Computed values

With DFT-r2SCAN, we obtain for Sr2Pb in C2/m an E_form of -0.68 eV per atom.